Calculated properties

We ran r²SCAN+rVV10 on francium aluminum selenide (FrAlSe2) (space group C2/c) and found that its ΔE_hull is 0.0 meV atom⁻¹, its density ρ is 4.91 g/cc and its E_form (SOC) is -1.358 eV atom⁻¹.
We ran HSE06 hybrid DFT on Ni3Ti(PO4)4 (space group Pm) and found that its magnitude of the largest Ni magnetic moment within atomic spheres is 1.70 Bohr magnetons and its magnitude of the largest O magnetic moment within atomic spheres is 0.14 Bohr magnetons.
When C12H9FN2O (space group Cc) is calculated with HSE06 hybrid DFT, the calculated direct band gap is 3.96 eV and the calculated E_gap with SO coupling is 3.95 eV.
When potassium tetrafluorocuprate(II) (space group I4/mmm) is calculated with r2SCAN meta-GGA, the formation energy is -2.54 eV atom⁻¹.
When intermetallic LaRh2Cu3 (space group P6/mmm) is calculated with r2SCAN meta-GGA, the Vzz at the La nucleus is 2.06 ×10²¹ V/m², the asymmetry parameter of the electric field gradient at La is 0.00, the modulus of the lanthanum nuclear quadrupole coupling e²Qq/h is 10.3 MHz, the highest-frequency La NQR line is 2.20 MHz, the Vzz at the Rh nucleus is -8.17 ×10²¹ V/m² and the asymmetry parameter of the electric field gradient at Rh is 0.00.
When the Mössbauer signal from 119Sn nuclei in intermetallic La3Rh2Sn7 (space group Cmmm) is calculated with r2SCAN meta-GGA, the ⟨δ⟩ relative to CaSnO3 or SnO2 is 2.04 mm/s.
When strontium calcium gallium silicide (SrCa2Ga2Si2) (space group Immm) is calculated with r2SCAN meta-GGA, the reflectance at 450 nm is 42 %, the reflectance at 550 nm is 43 %, the reflectance at 633 nm is 41 % and the reflectance at 650 nm is 40 %.
When intermetallic SrPdZn (space group P63/mmc) is calculated with r2SCAN meta-GGA, the Vzz at the Sr nucleus is -3.13 ×10²¹ V/m², the asymmetry parameter of the electric field gradient at Sr is 0.00, the modulus of the strontium nuclear quadrupole coupling e²Qq/h is 23.1 MHz, the highest-frequency Sr NQR line is 3.84 MHz, the Vzz at the Pd nucleus is 5.16 ×10²¹ V/m² and the asymmetry parameter of the electric field gradient at Pd is 0.00.